ZnC6 [P6/mmm]; LDA; formation energy per atom: 0.24 eV per atom
Pb2AsTaO6 [Pmm2]; WC (remark: doubtful: it includes the strain energy of another functional's geometry); formation energy per atom: -1.69 eV per atom